First-principles data

orthorhombic KU2Se6 (space group Immm) was studied in DFT (LDA) (remark: doubtful: the k-mesh, or the interpolation on it, may be too coarse), where its magnetic moment equals 0.4 Bohr magnetons per atom.
Within r²SCAN+rVV10, tetragonal Re3Pt12Co (space group P4/mmm) is found to have a magnetic moment of 0.5 Bohr magnetons per atom.
orthorhombic MnFe11Pt2Pd2 (space group Amm2) (biaxially strained by -1.6% in the (100) plane) was studied in DFT-PBEsol, where its magnetic moment equals 2.1 Bohr magnetons per atom.
Within DFT-PBEsol, tetragonal Sr4CuO5 (space group I4/m) is found to have a magnetic moment of 0.1 Bohr magnetons per atom.
Within DFT (LDA), orthorhombic Sc2Fe2Zn (space group Immm) is found to have a magnetic moment of 0.4 Bohr magnetons per atom.
Within B1WC, MnGeO3 (space group C2/c) (spins ferromagnetic) is found to have a magnetic moment of 1.0 Bohr magnetons per atom.
rhombohedral CaRhF6 (space group R-3) was studied in DFT-PBEsol, where its magnetic moment equals 0.1 Bohr magnetons per atom.
FeCN2 (space group P-6m2) was studied in DFT-PBEsol, where its magnetic moment equals 0.0 Bohr magnetons per atom.
Within DFT-r2SCAN, tetragonal CrMg3 (space group I4/mmm) is found to have a magnetic moment of 1.1 Bohr magnetons per atom.
Within vdW-DF-cx, cubic Cs2MnFeC6N6 (space group Fm-3m) is found to have a magnetic moment of 0.3 Bohr magnetons per atom.
Within PBEsol+SOC, Y2FeC (space group Immm) (-1% biaxial strain in the (001) plane) is found to have a magnetic moment of 0.2 Bohr magnetons per atom.
tetragonal CoNi2Zn (space group P4/mmm) was studied in DFT (LDA), where its magnetic moment equals 0.6 Bohr magnetons per atom.